Crystal & Space group & System & Functional & Density of states within about 0.2 eV of the Fermi level [states/eV per atom] \\
\hline
Ba5CaMg4 & P4/mmm & (101) surface, 16.7 Å film & DFT (PBEsol) & 1.183 \\
(100) tetragonal LaRu$_{2}$Si$_{2}$N surface & I4/mmm & 6.1-Å-thick slab & SCAN+rVV10 & 0.440 \\
MgCu$_{3}$Zn$_{2}$ & - & thin (10$\bar{1}$0)-oriented layer, ca. 11 Å thick, outermost copper exchanged for platinum & HSE06 hybrid DFT & 0.252 \\
Be2Hf & P6/mmm & (11-20) surface, 3.8 Å film & r2SCAN+rVV10 & 1.011 \\